r²SCAN predicts that the (001) TiNiAl2 surface (space group No. 63) (t_film = 15.6 Å) has a mean nearest-neighbour (NN) spacing of 2.408 Å, a film thickness (nucleus to nucleus) of 14.96 Å and a closest atom–atom distance of 2.342 Å. r²SCAN predicts that the (001) Zr2CoGe surface (space group No. 11) (t_film = 6.9 Å) has a mean nearest-neighbour (NN) spacing of 2.515 Å, a film thickness (nucleus to nucleus) of 5.306 Å and a closest atom–atom distance of 2.435 Å. r²SCAN predicts that the (110) Ta2NbWC4 surface (space group No. 99) (t_film = 8.8 Å) has a mean nearest-neighbour (NN) spacing of 2.132 Å, a film thickness (nucleus to nucleus) of 6.954 Å and a closest atom–atom distance of 2.062 Å. HSE gives the (010) Al2Si2O7 surface (space group No. 12) (t_film = 8.1 Å) a mean nearest-neighbour (NN) spacing of 1.660 Å, a film thickness (nucleus to nucleus) of 6.883 Å and a closest atom–atom distance of 1.607 Å. r²SCAN gives the (001) surface of PtPS (space group P213) (8.7 Å film) a mean nearest-neighbour (NN) spacing of 2.224 Å, a film thickness (nucleus to nucleus) of 7.165 Å and a closest atom–atom distance of 2.110 Å. r²SCAN predicts that the (11-20) CaZn surface (space group No. 166) (t_film = 6.5 Å) has a mean nearest-neighbour (NN) spacing of 2.794 Å, a film thickness (nucleus to nucleus) of 4.390 Å and a closest atom–atom distance of 2.510 Å. r²SCAN gives the (110) Sc5Ru4In surface (space group No. 123) (t_film = 4.5 Å) a mean nearest-neighbour (NN) spacing of 2.621 Å, a film thickness (nucleus to nucleus) of 3.400 Å and a closest atom–atom distance of 2.488 Å. HSE predicts that the (100) surface of Mg2AgGaSe4 (space group I-42m) (14.9 Å film) has a mean nearest-neighbour (NN) spacing of 2.452 Å, a film thickness (nucleus to nucleus) of 15.30 Å and a closest atom–atom distance of 2.326 Å. GGA-PBEsol gives the (11-20) surface of CrTi2MoN4 (space group P3m1) (4.2 Å film) a mean nearest-neighbour (NN) spacing of 1.967 Å, a film thickness (nucleus to nucleus) of 2.780 Å and a closest atom–atom distance of 1.869 Å. r²SCAN gives the (100) surface of IrCu (space group C2/m) (10.7 Å film) a mean nearest-neighbour (NN) spacing of 2.564 Å, a film thickness (nucleus to nucleus) of 8.717 Å and a closest atom–atom distance of 2.535 Å. r²SCAN predicts that the (100) Co3PdNi3 surface (space group No. 107) (t_film = 3.8 Å) has a mean nearest-neighbour (NN) spacing of 2.340 Å, a film thickness (nucleus to nucleus) of 3.026 Å and a closest atom–atom distance of 2.193 Å. r²SCAN gives the (100) CoPtCu2 surface (space group No. 139) (t_film = 3.6 Å) a mean nearest-neighbour (NN) spacing of 2.510 Å, a film thickness (nucleus to nucleus) of 1.770 Å and a closest atom–atom distance of 2.477 Å. GGA-PBEsol predicts that a (001) film of Pd3AuSn (about 9 Å thick (on the ordered crystal's own axes), with Sb for the outermost Sn) has a mean nearest-neighbour (NN) spacing of 2.702 Å, a distance between the outermost atomic planes of 7.143 Å and a distance from a substituent to the closest unsubstituted atom of the slab of 2.695 Å. r²SCAN predicts that the (001) surface of Au5Ag2 (space group C2/c) (7.5 Å film) has a mean nearest-neighbour (NN) spacing of 2.786 Å, a film thickness (nucleus to nucleus) of 6.489 Å and a closest atom–atom distance of 2.756 Å. GGA-PBEsol predicts that a (010) film of ScAu5 (about 8 Å thick, with Ni for the outermost Au) has a mean nearest-neighbour (NN) spacing of 2.493 Å, a distance between the outermost atomic planes of 5.648 Å and a distance from a substituent to the closest unsubstituted atom of the slab of 2.488 Å. GGA-PBEsol predicts that the (11-20) BaCaZn2Ge2 surface (space group No. 164) (t_film = 8.7 Å) has a mean nearest-neighbour (NN) spacing of 2.692 Å, a film thickness (nucleus to nucleus) of 6.801 Å and a closest atom–atom distance of 2.425 Å. r²SCAN gives the (100) ScIn2AlN4 surface (space group No. 82) (t_film = 12.0 Å) a mean nearest-neighbour (NN) spacing of 1.972 Å, a film thickness (nucleus to nucleus) of 11.33 Å and a closest atom–atom distance of 1.794 Å. r²SCAN predicts that the (010) Cd2HgO3 surface (space group No. 44) (t_film = 21.7 Å) has a mean nearest-neighbour (NN) spacing of 2.178 Å, a film thickness (nucleus to nucleus) of 20.10 Å and a closest atom–atom distance of 2.081 Å. HSE gives the (100) MgCd2O3 surface (space group No. 36) (t_film = 5.3 Å) a mean nearest-neighbour (NN) spacing of 2.016 Å, a film thickness (nucleus to nucleus) of 3.227 Å and a closest atom–atom distance of 1.971 Å. GGA-PBEsol predicts that the (001) CoPd2 surface (space group No. 71) (t_film = 12.1 Å) has a mean nearest-neighbour (NN) spacing of 2.602 Å, a film thickness (nucleus to nucleus) of 10.65 Å and a closest atom–atom distance of 2.585 Å. r²SCAN gives the (010) surface of ZrTiSi4 (space group P-1) (10.0 Å film) a mean nearest-neighbour (NN) spacing of 2.473 Å, a film thickness (nucleus to nucleus) of 9.146 Å and a closest atom–atom distance of 2.333 Å. r²SCAN predicts that the (100) θ-aluminum(III) oxide surface (space group No. 12) (t_film = 5.7 Å) has a mean nearest-neighbour (NN) spacing of 1.781 Å, a film thickness (nucleus to nucleus) of 3.882 Å and a closest atom–atom distance of 1.764 Å. r²SCAN predicts that the (10-10) Y3Ag3Si2Ge surface (space group No. 189) (t_film = 12.1 Å) has a mean nearest-neighbour (NN) spacing of 2.746 Å, a film thickness (nucleus to nucleus) of 11.02 Å and a closest atom–atom distance of 2.646 Å. HSE predicts that the (010) surface of Ca2AlNbO6 (space group P21/c) (5.4 Å film) has a mean nearest-neighbour (NN) spacing of 1.907 Å, a film thickness (nucleus to nucleus) of 4.809 Å and a closest atom–atom distance of 1.747 Å.